First-principles data

Within r2SCAN, YSnF7 (space group P21, No. 4) is found to have a b-axis hole effective mass of 6.7 m0.

Ca2MgMoO6 (space group P21/c, No. 14) was studied in r2SCAN, where its effective mass of holes at 4° to the bc-plane normal equals 6.5 m0, its hole effective mass at 4° from the c axis equals 16 m0 and its b-axis hole effective mass equals 21 m0.

BaScF5 (space group C2/c, No. 15) was studied in r2SCAN, where its hole mass m_h at 22 degrees from [101] equals 8.0 m0 and its hole mass m_h at 9 degrees from [10−1] equals 32 m0.

Within r2SCAN, RbCuTiSeS2 (space group P21/m, No. 11) is found to have a b-axis hole effective mass of 0.36 m0 and a hole effective mass along [101] of 1.3 m0.

Within r2SCAN, RbLiTeO3·2H2O (space group P1) is found to have a hole effective mass at 3 degrees from the crystallographic a direction of 1.5 m0 and a hole effective mass m_h* at 4° from the b* axis of 30 m0.

Within r2SCAN, Y12Si5S28 (space group P1, No. 1) is found to have a hole effective mass at 2 degrees from the crystallographic a direction of 1.6 m0 and a hole mass m_h at 4 degrees from [01−1] of 41 m0.

Within r2SCAN+rVV10, Sr2BiInTe5 (space group Cmc21, No. 36) is found to have a hole effective mass along the c axis of 0.33 m0, a m_h* along a of 0.33 m0 and a b-axis hole effective mass of 45 m0.

xilingolite (Pb3Bi2S6) was studied in r2SCAN+rVV10, where its b-axis hole effective mass equals 0.31 m0, its hole effective mass at 2 degrees from the crystallographic a direction equals 0.73 m0 and its effective mass of holes at 2° to the ab-plane normal equals 8.1 m0.